Simulation summary

With r²SCAN+D3(BJ)-ATM, we obtain for Ti5Si3N [P63/mcm] a mean density of states in a window of roughly ±0.4 eV centred on E_F of 0.494 states/eV per atom.
With HSE06, we obtain for the neutral point defect V_Ba in LiBaBi [P4/nmm] (24 atoms per supercell, pure elements as reference) (remark: doubtful) an E_form of 3.7 eV.
With r²SCAN, we obtain for In substituting for Pb (site 1 of 2) in Pb2ZrNbO6 [R3m] (1 in 8) a mean density of states in a window of roughly ±0.4 eV centred on E_F of 0.312 states/eV per atom.
With r²SCAN+SOC, we obtain for the (10-10) facet of ZrIrP [P-62m] (22.1 Å thick) a mean density of states in a window of roughly ±0.2 eV centred on E_F of 0.492 states/eV per atom.
Calculations on the point defect Ti_Y in Y2C3N6 [R-3c] (1/8 substitution) with HSE06 yield a calculated HOMO-LUMO gap of 2.603 eV, a total spin magnetic moment of the cell of 1 μ_B and a largest local magnetic moment (spin contribution) of 0.874 μ_B.
Calculations on a neutral In-on-Hf antisite (site 2 of 5) in MgHf12In3 [P4/mmm] (32-atom cell) with r²SCAN yield a mean density of states in a window of roughly ±0.4 eV centred on E_F of 0.815 states/eV per atom.
Calculations on the (110) facet of NbNiCuAl [F-43m] (6.3 Å thick) with PBEsol yield a mean density of states in a window of roughly ±0.2 eV centred on E_F of 0.706 states/eV per atom.
With PBEsol, we obtain for the neutral point defect V_Al (next to 4 Al, 6 Cu and 2 Zr) in ZrCu7Al5 [Cm] (26 atoms per supercell, pure elements as reference) an E_form of 2.4 eV.
Calculations on the (100) facet of LaCoSb2 [P4/nmm] (6.5 Å thick) with HISS yield a largest local magnetic moment (spin contribution) of 2.297 μ_B.
Calculations on Sr3Al2SnO9 [P-3m1] with rev-vdW-DF2 yield a mean density of states in a window of roughly ±0.4 eV centred on E_F of 0.569 states/eV per atom.
Calculations on a neutral vanadium antisite on the Ru site (site 1 of 3) in V2Ru3Ir3 [Pm] (32 atoms per supercell, pure elements as reference) with PBEsol yield an E_form of -0.5 eV.
With optPBE-vdW, we obtain for the point defect Ti_Ta (next to 7 Al, 5 Cu, 1 Ta and 3 W) in Ta3WCu4Al4 [Cm] (1/9 substitution) (remark: doubtful: it includes the strain energy of another functional's geometry) a substitution energy E_sub of -0.1 eV.
Calculations on the (100) surface of MnNiCu2 [I4/mmm] (7.0 Å film) with LDA yield a net magnetic moment μ of 1.1 μ_B/atom.
Calculations on the point defect K_Sr in SrZnF4 [C2/c] (1/4 substitution) with PBEsol yield a substitution energy E_sub of 6.6 eV.
With PBEsol, we obtain for Ti3MoIr [Cmcm] a Debye temperature from elastic constants of 392.0 K.
With HSE06, we obtain for the (0001) facet of Sc2Pd2Sn [R-3m] (9.8 Å thick) a calculated band gap of 0.0 eV.
Calculations on a (001) slab of Zr3As2 (with a thickness of about 10 Å) with PBEsol yield a mean density of states in a window of roughly ±0.2 eV centred on E_F of 0.821 states/eV per atom.
Calculations on the point defect Os_Fe in CuAl2-type FeGe2 (1/8 substitution) with r²SCAN yield a mean density of states in a window of roughly ±0.4 eV centred on E_F of 0.401 states/eV per atom, an electron spin polarization in an energy window around E_F of -8.13 %, a total spin magnetic moment of the cell of 12.57 μ_B and a largest local magnetic moment (spin contribution) of 2.185 μ_B.
With SevenNet-l3i5 (machine-learned potential), we obtain for MgYNiCu [F-43m] a lowest zone-center optical phonon frequency (negative if imaginary) of 88.11 cm^-1.
With HSE03, we obtain for a sheet of Sn2S3Te [C2/m] (1 layer) a calculated band gap of 1.1 eV.
Calculations on a (010) slab of Cs4RuO4 (ca. 13 Å thick, in the ordered crystal's own setting) with HSE06 yield an electron affinity of 2.6 eV.
With r²SCAN, we obtain for the neutral point defect Pd_Ge in Ca2Pd6Ge3 [P31m] (calculated in a cell of 33 atoms) a mean outward displacement of first-shell atoms from the defect site of 0.112 Å and a maximum atomic displacement in the host lattice of 0.605 Å.
With HSE06, we obtain for Sc8TaSbS4 [Amm2] a formation energy of -1.3 eV atom⁻¹.
With r²SCAN, we obtain for the (100) surface of Hg5Se3Te2 [Imm2] (8.9 Å film) (remark: doubtful: the cells may differ in a second way, such as a distortion that only some of them made, so their differences needn't come from the stated change) an electron affinity of 4.4 eV.